Computed values

wurtzite AlSb, point defect N_Sb, in the growth that favours it most by r2SCAN+rVV10 with HSE06 band edges => defect formation enthalpy with the Fermi energy at midgap 3.02 eV
GaAgS2(110) surface in Pna2_1, AgS-terminated, with Ag beneath, from the bulk band edges by HSE06 => VBM depth below vacuum 6.93 eV
NbS3-HP in P21/m, neutral Nb vacancy, site 2e at 0.34 0.25 0.04, Nb-rich by r2SCAN+rVV10 => energy of formation 4.87 eV
UAu2In in Fm-3m, (100) surface, ending in 2 Au over UIn by r2SCAN => work function φ 4.57 eV
zinc-blende InP in F-43m, N on P's site next to Zn on In's site by r2SCAN => relative energy of the most stable configuration found at 4.9 Å separation (q = -1, closest pair set to zero) -0.11 eV
CaBiO2F in P21/m, (10-1) surface, ending in O over CaBi, from the bulk band edges by r2SCAN => VBM depth below vacuum 5.13 eV
Sr2RuO5 in Pnma, (101) surface, ending in 2 O over Sr, O and Sr2RuO3 by r2SCAN => magnetization integrated within the sphere around each topmost Ru atom 0.45 μ_B
Hf3O3N2 in Cmcm, point defect Al_Hf, site 4c at 0 0.19 0.25 by r2SCAN with HSE06 band edges (remark: further charges may be stable) => no. of unpaired e⁻ (charge 0) 1, no. of unpaired e⁻ (charge -1) 0.00
Ca2RhZn3 in R-3m, (0001) surface, ending in Ca over Rh by r2SCAN => work function φ 3.02 eV
Ti2Bi2Sr2OF2 in I4/mmm, dilute Cu impurity by r2SCAN (remark: it replaces O; with a chemical potential of -5.67 eV for the replaced atom) => enthalpy of dissolution of the solute from its elemental form 0.08 eV
half-Heusler NiTbSb(100) surface, Ni-terminated, with TbSb beneath, from the bulk band edges by HSE06 (remark: 4f levels left out) => CBM depth below vacuum 3.41 eV
Ga6Mn2Hf3(010) surface in Pmmn, Ga-terminated, with Hf beneath and, on the other side, HfGa4-terminated, with Ga beneath by r2SCAN => mean surface energy γ 1.65 J/m², tensile surface stress averaged over both faces and all in-plane directions 2.2 N/m